According to HSEsol, Y substituting for Ti in baddeleyite-type TiO2 (P21/c) (25% Y) has a calculated energy of the lowest unoccupied state relative to the highest occupied state of 2.357 eV, a cell spin magnetic moment of 1 Bohr magnetons and a maximum local spin moment of 0.568 Bohr magnetons.
At the PET-OMAD-S (machine-learned potential) level, the (100) surface of YB2C (Pbam) (13.4 Å film) shows a surface formation energy of 2.51 J m⁻².
At the DFT-r2SCAN level, the Sb_Cr defect in WCrMn₄ (F4̄3m) (1 out of 4) shows an electronic density of states near the Fermi level (within about 0.4 eV) of 1.285 states/eV per atom.
At the DFT-HSE06 level, Heusler-type Mn₃Si shows an electronic density of states near the Fermi level (within about 0.4 eV) of 0.329 states/eV per atom, a DOS spin polarization near E_F of -85.87 % and a maximum local spin moment of 1.341 Bohr magnetons. When Mn3Si (Fm-3m) is measured, the ordered moment is 0.19 μB (D0_3, for Mn, 4.2 K, B/D sites).
According to PET-OMat-S (machine-learned potential), TmPtP (112̄0) (P6̄m2) (4.1 Å thick layer) has a surface formation energy of 1.38 J m⁻².
At the DFT-PBEsol level, Nb₃VN₄ (112̄0) (P3m1) (7.8 Å thick layer) shows an electronic density of states near the Fermi level (within about 0.2 eV) of 0.501 states/eV per atom.
According to r²SCAN+SOC, the V_C⁰ defect (site 4 of 6) in GeSi₆C₆Sn (Cm) (28-atom simulation cell, with respect to the elemental phases) (remark: doubtful: it includes the strain energy of another functional's geometry) has an energy of formation of 4.19 eV.
At the DFT-r2SCAN level, Ga₅Al₃P₅As₃ (P1) shows a calculated largest spacing between adjacent energy levels near the Fermi level of 0.786 eV and a calculated energy of the lowest unoccupied state relative to the highest occupied state of 0.786 eV.
At the DFT-r2SCAN level, the S_Cl defect in Rb₂GeCl₄Br₂ (I4/mmm) (1 out of 16) shows a lattice constant a of 7.403 Å, a c-axis lattice parameter of 9.935 Å, an average distance from the dopant site to its nearest neighbor of 2.265 Å and a volumetric strain based on volume per atom of 2.708 %.
According to DFT-r2SCAN, V substituting for Cr in HfZrCr4 (F-43m) (1 in 16) has an energy of substitution of -0.23 eV.
At the HSE12s level, a two-dimensional crystal of SrMg₂I₆ shows an E_vac − E_CBM of 2.66 eV.
At the r²SCAN+D4+SOC level, Ag substituting for Na in K2Na2SeTe (P4mm) (1 in 8) shows an energy of substitution of 1.51 eV.